Calculated properties

ordered Hf0.5Ti0.5V5 in C2/m by GGA-PBEsol (remark: doubtful: the cell and its end members may not have kept one structure) -> energy relative to the composition-weighted average of TiV5 and HfV5 in their Cmmm forms 3.876 meV/atom